Simulation summary

wurtzite zinc oxide, complex formed by fluorine incorporated on the oxygen sublattice and a zinc vacancy, charge 0, spin 1/2, about C1 symmetry, nucleus: Zn with 4 O at 1.94 to 2.00 Å, 2.0 Å from the atom with the most spin, the higher in isotropic coupling's size of 2 such by r²SCAN on HSE06 geometries (remark: the isotropic part lacks core polarization) -> isotropic part of the zinc-67 hyperfine coupling -19.3 MHz, axial hyperfine parameter b(⁶⁷Zn) (where A∥ = a + 2b) -2.23 MHz
IGZO [P2/m], complex formed by silicon incorporated on the gallium sublattice and a zinc vacancy, Ga and Zn ordered in rows, charge 0, spin 1/2, about C1 symmetry, nucleus: Zn with 4 O at 1.97 to 1.99 Å, 1.99 Å from the atom with the most spin by HSE06 (remark: this charge is never the stable one; the isotropic part lacks core polarization) -> isotropic part of the zinc-67 hyperfine coupling -15.8 MHz, axial hyperfine parameter b(⁶⁷Zn) (where A∥ = a + 2b) -1.10 MHz